Relaxed structures from a DFT study of Co(CO)3(NO) adsorbed on Co/Si-terminated CoSi(100) precovered with 13.7 Si per nm²

They can include metastable forms and reference structures, such as a clean host or a free molecule. Learned potentials proposed many of the starting structures, and made any amorphous part.

A slab (C3Co49NO4Si64), relaxed in rev-vdW-DF2 with the first 48 atoms held:
121
Lattice="12.4992 0 0 -3.1248 9.3744 0 0 0 27.5" pbc="T T F"
Co 0 2.219 6
Co 6.25 2.219 6
Co 3.125 5.344 6
Co 9.374 5.344 6
Co 0 8.469 6
Co 6.25 8.469 6
Si 0.983 0 6.055
Si 7.232 0 6.055
Si 4.107 3.125 6.055
Si 10.357 3.125 6.055
Si 0.983 6.25 6.055
Si 7.232 6.25 6.055
Si 4.687 0.58 6.874
Si 10.937 0.58 6.874
Co 2.468 1.562 6.929
Co 8.718 1.562 6.929
Si 1.562 3.704 6.874
Si 7.812 3.704 6.874
Co -0.657 4.687 6.929
Co 5.593 4.687 6.929
Si -1.562 6.829 6.874
Si 4.687 6.829 6.874
Co 2.468 7.812 6.929
Co 8.718 7.812 6.929
Co 4.687 2.468 8.21
Co 10.937 2.468 8.21
Co 1.562 5.593 8.21
Co 7.812 5.593 8.21
Co -1.562 8.718 8.21
Co 4.687 8.718 8.21
Si 0.58 1.562 8.264
Si 6.829 1.562 8.264
Si 3.704 4.687 8.264
Si 9.954 4.687 8.264
Si 0.58 7.812 8.264
Si 6.829 7.812 8.264
Co 5.344 0 9.138
Co 11.594 0 9.138
Si 3.125 0.983 9.084
Si 9.374 0.983 9.084
Co 2.219 3.125 9.138
Co 8.469 3.125 9.138
Si 0 4.107 9.084
Si 6.25 4.107 9.084
Co -0.906 6.25 9.138
Co 5.344 6.25 9.138
Si 3.125 7.232 9.084
Si 9.374 7.232 9.084
Co 0.001 2.221 10.422
Co 6.271 2.218 10.405
Co 3.127 5.331 10.429
Co 9.371 5.33 10.441
Co -0.005 8.458 10.423
Co 6.248 8.465 10.437
Si 0.983 0.011 10.494
Si 7.239 0.009 10.504
Si 4.123 3.125 10.46
Si 10.362 3.126 10.504
Si 0.982 6.246 10.477
Si 7.231 6.246 10.479
Si 4.695 0.58 11.248
Si 10.951 0.583 11.296
Co 2.451 1.577 11.339
Si 1.56 3.687 11.288
Si 7.804 3.686 11.302
Co 5.617 4.692 11.348
Si 4.682 6.84 11.292
Si -1.575 6.852 11.298
Co 2.491 7.803 11.304
Co 8.721 7.804 11.318
Co 8.7 1.579 11.374
Co -0.656 4.714 11.372
Co 4.712 2.448 12.563
Co 1.535 5.506 12.631
Co 10.982 2.455 12.664
Si 3.729 4.596 12.665
Si 9.982 4.639 12.743
Co 7.8 5.502 12.671
Si 0.594 7.759 12.727
Co 4.729 8.722 12.723
Co -1.53 8.761 12.661
Si 0.606 1.57 12.827
Si 6.843 1.579 12.845
Si 6.846 7.741 12.756
Si 3.238 0.91 13.425
Si 9.447 0.923 13.429
Co 2.211 9.289 13.417
Co 5.25 6.241 13.528
Si 9.346 7.132 13.464
Si 3.061 7.184 13.453
Co 8.489 9.231 13.524
Si 6.163 4.021 13.586
Si 0.02 4.088 13.555
Co -0.963 6.297 13.571
Co 2.27 3.058 13.67
Co 8.448 3.113 13.715
Si 2.78 5.228 14.821
Si 8.282 5.185 14.924
Si 0.68 0.013 15.163
Si 5.298 7.82 15.156
Si 6.662 0.001 15.252
Si -0.608 7.814 15.26
Si 7.317 8.971 15.432
Si 3.431 2.234 15.638
Si 7.394 2.228 15.637
Si 1.129 2.327 15.631
Si -1.019 3.415 15.587
Si 10.555 5.631 15.568
Si 1.2 9.335 15.554
Si 9.666 1.891 15.709
Si 6.074 5.661 15.787
Si 5.416 3.466 15.919
N 9.569 8.496 16.618
O 8.163 8.268 16.749
Co -1.668 7.139 17.407
C -0.233 6.175 17.711
O 0.719 5.576 17.97
C 9.55 6.235 18.325
C -1.185 8.546 18.43
O 8.758 5.599 18.861
O 2.224 0.097 19.046

A slab (C3Co49NO4Si64), relaxed in rev-vdW-DF2 with the first 48 atoms held:
121
Lattice="12.4992 0 0 -3.1248 9.3744 0 0 0 27.5" pbc="T T F"
Co 0 2.219 6
Co 6.25 2.219 6
Co 3.125 5.344 6
Co 9.374 5.344 6
Co 0 8.469 6
Co 6.25 8.469 6
Si 0.983 0 6.055
Si 7.232 0 6.055
Si 4.107 3.125 6.055
Si 10.357 3.125 6.055
Si 0.983 6.25 6.055
Si 7.232 6.25 6.055
Si 4.687 0.58 6.874
Si 10.937 0.58 6.874
Co 2.468 1.562 6.929
Co 8.718 1.562 6.929
Si 1.562 3.704 6.874
Si 7.812 3.704 6.874
Co -0.657 4.687 6.929
Co 5.593 4.687 6.929
Si -1.562 6.829 6.874
Si 4.687 6.829 6.874
Co 2.468 7.812 6.929
Co 8.718 7.812 6.929
Co 4.687 2.468 8.21
Co 10.937 2.468 8.21
Co 1.562 5.593 8.21
Co 7.812 5.593 8.21
Co -1.562 8.718 8.21
Co 4.687 8.718 8.21
Si 0.58 1.562 8.264
Si 6.829 1.562 8.264
Si 3.704 4.687 8.264
Si 9.954 4.687 8.264
Si 0.58 7.812 8.264
Si 6.829 7.812 8.264
Co 5.344 0 9.138
Co 11.594 0 9.138
Si 3.125 0.983 9.084
Si 9.374 0.983 9.084
Co 2.219 3.125 9.138
Co 8.469 3.125 9.138
Si 0 4.107 9.084
Si 6.25 4.107 9.084
Co -0.906 6.25 9.138
Co 5.344 6.25 9.138
Si 3.125 7.232 9.084
Si 9.374 7.232 9.084
Co 0.008 2.209 10.413
Co 6.26 2.212 10.416
Co 3.13 5.336 10.439
Co 9.367 5.341 10.437
Co 0.006 8.465 10.435
Co 6.244 8.461 10.432
Si 0.992 0.007 10.506
Si 4.119 3.131 10.496
Si 10.35 3.124 10.463
Si 7.225 6.248 10.481
Si 0.994 6.258 10.457
Si 4.104 9.373 10.528
Si 4.72 0.566 11.288
Si 10.944 0.586 11.264
Si 1.579 3.673 11.272
Si 7.798 3.683 11.302
Co -0.67 4.718 11.261
Si -1.562 6.853 11.295
Si 4.679 6.852 11.308
Co 8.743 7.813 11.31
Co 2.452 1.55 11.391
Co 8.692 1.575 11.38
Co 5.611 4.703 11.356
Co 2.509 7.769 11.351
Co 4.722 2.464 12.615
Co 10.929 2.466 12.591
Co 1.53 5.495 12.613
Si 9.986 4.663 12.741
Co 7.803 5.507 12.668
Si 0.629 7.733 12.73
Si 6.85 7.788 12.717
Co -1.507 8.703 12.743
Si 3.734 4.714 12.77
Co 4.708 8.741 12.751
Si 0.598 1.583 12.874
Si 6.85 1.58 12.881
Si -0.109 4.014 13.318
Si 9.32 7.157 13.448
Co 8.481 9.292 13.449
Si 3.271 0.881 13.451
Si 9.469 0.919 13.466
Co 5.309 6.324 13.538
Co 2.249 9.198 13.476
Co 2.262 3.107 13.631
Si 6.173 4.061 13.6
Co -0.916 6.212 13.555
Co 8.517 3.117 13.716
Si 3.054 6.996 13.784
Si 1.585 4.967 14.87
Si 8.323 5.207 14.907
Si 5.442 7.95 15.141
Si -0.934 8.073 15.115
Si 6.712 0.041 15.265
Si 0.363 0.25 15.298
O 2.434 6.303 15.337
Si 3.603 2.276 15.525
Si 10.483 0.07 15.56
Si 9.845 2.421 15.583
Si 10.473 5.992 15.579
Si 1.139 9.314 15.57
Si 7.519 2.238 15.706
Si 1.347 2.423 15.677
Si 6.122 5.718 15.723
Si 5.556 3.508 15.984
N 0.639 4.019 16.104
Si -1.108 4.098 16.578
Co 0.384 3.899 18.217
C -0.304 2.385 18.785
C 2.049 3.779 18.841
C -0.137 5.445 18.904
O 11.715 1.433 19.234
O 3.138 3.706 19.213
O -0.486 6.419 19.418
